DFT results

crystal & space group & case & functional & remark & result & observed \\
\hline
ZnBeTe2 & R3m & +1.5% equibiaxial strain in (0001) & GLLB-SC & - & computed bandgap energy 2.85 eV & - \\
Ba2N2F & C2/c & -2% equibiaxial strain in (001) & PET-MAD-S 1.6 (machine-learned potential) & without LO-TO splitting & highest phonon wavenumber at q = 0 (without LO–TO splitting) 1331 cm-1 & - \\
scheelite-type yttrium orthovanadate & - & (100) biaxial strain, ε∥ = -3%, ε⊥ = 0 & rev-vdW-DF2 & - & computed bandgap energy 2.70 eV & unstrained YVO4 (I41/amd): band gap 3.8 eV \\
HfCu2S3 & C2/m & - & rev-vdW-DF2 & doubtful: it includes the strain energy of another functional's geometry & enthalpy of formation -0.98 eV/atom & - \\